CdGeP2 chalcopyrite by HSE06 → enthalpy of formation -0.16 eV atom⁻¹ [measured: formation enthalpy -0.252 eV/atom]
Bi2S3 (space group P-3m1) by r²SCAN+D4 → net magnetic moment μ 0.00 μB/atom